Compound & Space group & Case & Theory & Local magnetic moment on the solute atom [μ_B] & Difference in total spin moment between the defective and perfect supercells, M(defect) − M(perfect) [μ_B] \\
\hline
hcp cobalt & #194 & Re$_{\mathrm{Co}}$ & GGA-PBEsol & -0.4 & -6.0 \\